Computed values

## Ti$_{3}$Te$_{2}$ (001) (I4/mmm)
r2SCAN+D4 results
work function: 4.10 eV

## V$_{8}$O (P4$_{2}$/mnm)
r2SCAN+rVV10 results
energy of formation: -0.56 eV per atom

## V4O7 (P-1)
r2SCAN+U results
energy given off in reacting with ice: 0.38 eV per molecule

## In$_{5}$SnSb$_{3}$Te (P1)
Boltzmann equation in the hybrid HSE06 results
remark: k-mesh untested
ratio of the lattice thermal conductivity in HSE06 at 300 K in the best direction to that in the worst: 1.02
lattice thermal conductivity in HSE06 at 300 K in the worst direction: 5.88 W/(m K)
mean lattice thermal conductivity at 300 K by the Boltzmann equation in HSE06: 5.94 W/(m K)